Computed values

With rev-vdW-DF2, we obtain for CO2 on the Ni/Si-terminated (111) surface of NiSi (remark: this method missed its lab check) an adsorption energy, with more negative values meaning stronger binding of -0.89 eV and a ΔE_form with H2O, CH4 and H2 gases as the energy reference of 1.09 eV.

Calculations on the reaction O-H* + Ta(NMe2)5 → O-Ta(NMe2)4* + HNMe2 (Ta(NMe2)5 = pentakis(dimethylamido)tantalum) on TiN(111), with a full layer of O in the places of the next N, and H on one O in three (0.93 nm² cell) with rev-vdW-DF2//r2SCAN+rVV10 (remark: r2SCAN+rVV10 missed its lab check on barriers; from a constrained structure, not a true saddle) yield an energy barrier with respect to the adsorbed state of 1.51 eV and an energy of the transition state with respect to the separated reactants of 0.57 eV.

With PBEsol ΔSCF on r2SCAN geometries, we obtain for Be on Hf's site in monoclinic HfO2 in P21/c (charge -2, atom: O with 1 Be at 1.53 Å and 2 Hf at 2.05 to 2.11 Å, 1.5 Å from the defect) (remark: such values missed their lab check) an O 1s BE shift referenced to the same crystallographic site in the pristine host of -0.26 eV and an O 1s core-level shift with respect to the site-averaged pristine bulk value of -0.50 eV.

With ωB97M-V//ωB97X-D3(BJ), we obtain for the gas-phase dissociative ionization e⁻ + Hmmp → CH3OCH2C(CH3)OH + CH3⁺ + 2 e⁻ (parent molecule: 1-methoxy-2-methyl-2-propanol) a thermochemical threshold at 0 K of 13.36 eV.

With r2SCAN-D4//ωB97X-D3(BJ), we obtain for the gas-phase electron-impact dissociative ionization e + CFCl2Br → CFCl2⁺ + Br + 2e a thermochemical threshold at 0 K of 10.61 eV.

Calculations on the Mn solute–vacancy exchange jump into a neighboring Au site of gold in #225 (migration path of 2.92 Å, initial-to-final site vector (0, 0.5, 0.5) in crystal coordinates) with PBEsol (remark: not checked against measurements) yield a migration barrier of 0.69 eV.

Calculations on a single Pd adatom on the Si-terminated surface of the MnP-type PdSi(011) slab (lowest-energy termination, no surface reconstruction) with r²SCAN (remark: not checked against measurements; this ideal face wouldn't be stable in equilibrium) yield a jump attempt frequency across [100] in Vineyard's harmonic transition state theory of 16 THz and a magnitude of the imaginary phonon frequency at the diffusion saddle point, across [100] of 1.3 THz.

Calculations on a Si self-interstitial (Si(i)) in 3C-silicon carbide (3C polytype, charge +1, spin 1/2, about Cs symmetry, nucleus: C with 4 Si at 1.80 to 1.89 Å, 4.01 Å from the atom with the most spin) with r2SCAN on HSE06 geometries (remark: this charge is never the stable one; the state is in doubt; in a test radical the isotropic part was over 25% off the all-electron value) yield a ¹³C isotropic hyperfine parameter a_iso of 24.1 MHz and a b(¹³C) (where A∥ = a + 2b) of 1.32 MHz.

Calculations on one zinc atom on an unsupported GaS monolayer with one sulfur vacancy on the upper side with rev-vdW-DF2 on r2SCAN+rVV10 geometries (remark: the same calculation in r2SCAN+rVV10 missed its lab check; may not be converged; a lower state that displaces an atom of the sheet isn't counted) yield an Eb at the lowest-energy site, relative to the free atom (positive = bound) of 0.00 eV and a relative energy of the deepest site (zero: adatom on pristine sheet) of 0.11 eV.

Calculations on gaseous SiCl(NMe2)2⁺ (singlet, cation of: chlorobis(dimethylamido)silicon) with ωB97X-D3(BJ) yield a Hirshfeld charge of the silicon atom of 0.62 e, a Hirshfeld charge of the chlorine atom of 0.04 e and a Hirshfeld charge on each NMe2 ligand of 0.17 e.

Calculations on the etch step (*N)2SiF2 + FNO(g) → (*N)SiF3 + *N(NO) (FNO breaking the Si-N back bond; once the site has reacted with 1 HF) on a-Si3N4 slab carrying 4.3 F and 4.3 NH per nm² of surface (1.16 nm² slab cell, reaction at the Si with starting bonds of 1.58 and 1.58 Å to F and 1.72 and 1.74 Å to N, of which the 1.72 Å one is cleaved) with transition-state theory on HSE06-D3(BJ)//r2SCAN+rVV10 (remark: r2SCAN+rVV10 missed its lab check on barriers; a lower path may exist; its edge-sharing tetrahedra may be unusually reactive; one patch of a glass that a learned potential made; one site of one small amorphous model; the surface is metastable, as it has a lower form) yield a log10 of the reaction rate per free site in s⁻¹ from the gas phase at 1 Torr and 25 °C of -9.1, a log10 of the reaction rate per free site in s⁻¹ from the gas phase at 1 Torr and 250 °C of -4.7, a log10 of the reaction rate per free site in s⁻¹ from the gas phase at 1 Torr and 600 °C of -2.1, a log10 of the forward rate constant (s⁻¹) at 25 °C, starting from the adsorbed reactant of -4.0, a log10 of the forward rate constant (s⁻¹) at 250 °C, starting from the adsorbed reactant of 2.6 and a log10 of the forward rate constant (s⁻¹) at 600 °C, starting from the adsorbed reactant of 6.0.

Calculations on an In atom (bonded to 4 O and 1 H; to 5 O without the defect; 2.14 Å from the defect) at an O vacancy holding one H (charge +1; as H on metal; the missing O was bonded to 3 In; nearest metals In at 1.9 Å, In at 2.1 Å, In at 2.1 Å, Zn at 3.2 Å and Zn at 3.4 Å) in amorphous InGaZnO4 of low density (4.75 g/cm³) with HSE06 on r2SCAN geometries (remark: such values missed their lab check, which had only other elements; a learned potential made the glass) yield a C_Q (e²qQ/h) of ¹¹⁵In of 337 MHz.

Calculations on a 6-atom Ta cluster on bare β-Mo2N(001) (unreacted with the surface) with RPBE (remark: the same calculation in r2SCAN+rVV10 missed its lab check; a larger cell may hold a lower, longer shape; rests on an intact structure that is metastable against reacting with the surface) yield an energy of the heaped or upright form less the flat-lying form of 0.35 eV.

Calculations on the reaction SiCl2I2* → SiCl2I* + I* on Si-terminated ZrSi2(021) (axes c < a < b) with r2SCAN+rVV10//rev-vdW-DF2 (remark: not checked against measurements) yield a reaction energy at infinite separation of the adsorbed species of -2.05 eV.

With HSE06, we obtain for nitrogen occupying one selenium site in a single layer of 2H-WSe2 in vacuum with both in-plane lattice constants reduced by 2% (remark: a lower bound, as the guest's own compounds aren't counted; not checked against measurements) a neutral defect formation energy (W-rich, N from N2 gas) of 0.44 eV and a neutral defect formation energy (Se-rich, N from N2 gas) of 1.39 eV.

Calculations on Cu at an interstitial site (Cu(i)) in low quartz (silica) (net spin moment: 1 μB for charge 0, 0 μB for charge -1, metastable defect configuration for charge 0) with HSE06 (remark: one charge is never the lowest (negative U)) yield a (-1/0) defect level above the top of the valence band of 3.82 eV and a (-1/0) defect level below the bottom of the conduction band of 4.00 eV.

Calculations on the reaction O(surface) + Br2(g) → 2 Br(surface) + 1/2 O2(g) on Br-substituted rutile TiO2(110) (initially bare, 3.5 O/nm² replaced, 2 Br per O) (1.15 nm² supercell) with r2SCAN+rVV10 (remark: not checked against measurements; sensitive to the slab's thickness) yield an average reaction energy from zero to this coverage of 0.56 eV.

With r2SCAN+rVV10, we obtain for the etch reaction GaF3(s) + Hacac(g) → GaF2(acac)(g) + HF(g) of GaF3 bulk in R-3c an overall reaction energy, normalized per atom removed of 1.83 eV.

Calculations on the reaction CCCC* → 2 C2* on Al-terminated γ-TiAl(110) with rev-vdW-DF2 yield a C···C distance in the TS, breaking bond of 1.88 Å, a ν‡ (magnitude of the imaginary frequency, fixed slab) of 423 1/cm, a q_Bader(ads) at the TS of -4.15 e and a zero-point energy correction to the forward activation energy of -0.05 eV.

With CCSD(T)//ωB97X-D3(BJ), we obtain for gaseous PHF (name: fluorohydridophosphorus) (remark: not checked against measurements) a vertical ionization potential of 9.46 eV, an adiabatic ionization energy of 9.33 eV, a vertical electron affinity of 0.90 eV, an adiabatic electron affinity (EA_a) of 1.02 eV and a vertical detachment energy of the anion of 1.13 eV.

Calculations on the band of the antisymmetric C-H stretch of CH2 bonded to two C (mixed with the antisymmetric C-H stretch of CH2 bonded to C and Si; one mode per cell) at the reacting site after the step Si-H* + Si(nPr)(OMe)3 → Si-Si(nPr)(OMe)2* + MeOH on dimerized Si(100) slab (2×1 reconstruction, one terminal H per dimer atom) (1.2 nm² surface cell) with rev-vdW-DF2 (remark: the product may have lower forms) yield a harmonic frequency of 2939 1/cm.

With RPBE on rescaled rev-vdW-DF2 geometries, we obtain for the RhAl(110) slab with one Ni atom substituted at the Rh site 4.3 Å below its Al/Rh-terminated surface (remark: the same calculation in rev-vdW-DF2 missed its lab check on pure metals) a substitution energy relative to bulk Rh and ferromagnetic bulk Ni of 1.08 eV.

Calculations on one Mo atom on free-standing monolayer 1T-PtS2 with one S vacancy in the upper face (where it lands from above) with r2SCAN+rVV10 yield a Bader charge of Mo of 1.06 e, a Hirshfeld spin population of Mo, N↑ − N↓ of 2.01 μ_B, a net spin moment of 2 μ_B and a shortest Mo-Pt distance of 2.46 Å.

With transition-state theory on r2SCAN+rVV10, we obtain for the reaction Hf(MeCp)2Me(OMe) → C14H19HfO* + H* (by C-H scission; Hf(MeCp)2Me(OMe) = methoxo(methyl)bis(methylcyclopentadienyl)hafnium) at a full inhibitor layer of ethanol (bound by EtOH → C2H5O* + ½ H2; 5.7 per nm²) on bare Ru(0001) (1.57 nm² cell, gas at 10 Pa) (remark: not checked against measurements; an unconfirmed saddle; assumes that the H is carried off; with estimated vibrations) a log10(net TOF / s⁻¹) at 150 °C, without competing reactions of -13.9, a log10(net TOF / s⁻¹) at 250 °C, without competing reactions of -12.1 and a log10(net TOF / s⁻¹) at 350 °C, without competing reactions of -10.9.